Calculated properties

## tetragonal KNa2CrO4 in I-42m, #121
DFT-r2SCAN results
net moment: 0.12 μB/atom

## rhombohedral Hf2VS6 in R-3, #148
r²SCAN+D3(BJ) results
net moment: 0.11 μB/atom

## tetragonal Rb2VCl4Br2 in I4/mmm, #139, (100) facet, 10.6 Å thick film
DFT-PBEsol results
net moment: 0.11 μB/atom

## cubic Mo3Co in Pm-3n, #223
GAM results
net moment: 0.52 μB/atom

## Mn2Pt5Zn, (100)-oriented film, ~8 Å thick ({110} of the parent cubic lattice), outermost Mn replaced by Cr
BEEF-vdW results
net moment: 1.00 μB/atom

## IrCoGa2 in P4/mmm, (110) surface, 4.2 Å film
r²SCAN+rVV10 results
net moment: 0.36 μB/atom

## VGaO2, (11-20) film, about 8 Å thick (on the ordered crystal's own axes), with In for the outermost Ga
DFT-HSE06 results
remark: doubtful
net moment: 0.07 μB/atom

## trigonal BaMnP2Se8 in P-3, #147
DFT-r2SCAN results
net moment: 0.25 μB/atom